crystal  symmetry  case  theory  remark  log10 of the permeability in atoms/(m s) (100 °C)  log10 of the permeability in atoms/(m s) (400 °C)  log10 of the permeability in atoms/(m s) (800 °C)
nickel  Fm-3m, #225  oxygen hopping between interstitial positions, FM order, O2 atmosphere at 1 bar, ideal dilute solution model, compound phases excluded  r²SCAN + harmonic transition-state theory on rescaled RPBE geometries and vibrations  the same calculation in RPBE missed its lab check on diffusivities; this functional tends to overestimate metals' moments  1.3  8.8  12.3
aluminum  Fm-3m, #225  fluorine hopping between interstitial positions, HF/H2 atmosphere at 1 bar per gas, treated as a dilute solid solution with no compound precipitation  r²SCAN + harmonic transition-state theory  not checked against measurements  2.0  9.2  12.6
vanadium  Im-3m, #229  nitrogen hopping between interstitial positions, NH3/H2 atmosphere at 1 bar per gas, treated as a dilute solid solution with no compound precipitation  PBEsol + harmonic transition-state theory on rescaled r²SCAN geometries and vibrations  the same calculation in r2SCAN missed its lab check on diffusivities; run without spin, though r2SCAN would give the crystal moments; beyond the dilute limit, so only a formal value  34.7  29.8  27.8
titanium  P6_3/mmc, #194  fluorine hopping between interstitial positions, fastest diffusion direction, nearly isotropic, p(F2) = 1 bar, assuming a dilute solution and no compound formation  r²SCAN + harmonic transition-state theory  not checked against measurements; beyond the dilute limit, so only a formal value  51.0  36.6  30.0
niobium  Im-3m, #229  nitrogen hopping between interstitial positions, NH3/H2 atmosphere at 1 bar per gas, treated as a dilute solid solution with no compound precipitation  PBEsol + harmonic transition-state theory on rescaled r²SCAN geometries and vibrations  the same calculation in r2SCAN missed its lab check on diffusivities; beyond the dilute limit, so only a formal value  28.7  26.6  25.8
platinum  Fm-3m, #225  nitrogen hopping between interstitial positions, P_N2 = 1 bar, hypothetical dilute solution with compound formation suppressed  PBEsol + harmonic transition-state theory on rescaled r²SCAN geometries and vibrations  the same calculation in r2SCAN missed its lab check on diffusivities; run without spin, though r2SCAN would give the crystal moments  -32.7  -10.0  0.6
CuAl2  I4/mcm  Cl migration by the interstitial mechanism, in the fastest direction, along [001], under 1 bar of Cl2, as if the solution stayed dilute and no compound formed  r²SCAN+rVV10 + harmonic transition-state theory on rescaled r²SCAN geometries and vibrations  not checked against measurements  -12.8  0.8  7.1
Al3 Ru2  I4/mmm, #139  chlorine hopping between interstitial positions, fast-diffusion direction, which lies in the (001) plane, HCl/H2 atmosphere at 1 bar per gas, dilute-limit model excluding compound formation  r²SCAN + harmonic transition-state theory  not checked against measurements; reaching this path from the most stable site may cost more  -77.4  -35.5  -15.9
NiSi  Pnma  B migration by the interstitial mechanism, in the fastest direction, along [100], under 1 bar each of B2H6 and H2, as if the solution stayed dilute and no compound formed  r²SCAN + harmonic transition-state theory  not checked against measurements; a lower path may have been missed  -12.7  5.4  13.9
rhodium  Fm-3m, #225  helium hopping between interstitial positions, at 1 bar He, assuming a dilute solution and no compound formation  RPBE + harmonic transition-state theory on rescaled r²SCAN geometries and vibrations  not checked against measurements; rough, as the barrier is comparable to kT  -55.9  -23.8  -8.9
IrAl  Pm-3m  S migration by the interstitial mechanism, under 1 bar of S2, as if the solution stayed dilute and no compound formed  PBEsol + harmonic transition-state theory on rescaled r²SCAN geometries and vibrations  not checked against measurements; the real crystal is probably full of vacancies, unlike this ideal one; the small cell strains the interstitial, raising its energy; the small cell strains the saddle, raising its energy  -67.6  -29.8  -12.2
W  Im-3m  He migration by the interstitial mechanism, under 1 bar of He, as if the solution stayed dilute and no compound formed  RPBE + harmonic transition-state theory on rescaled r²SCAN geometries and vibrations  not checked against measurements; rough, as the barrier is comparable to kT  -73.1  -33.3  -14.8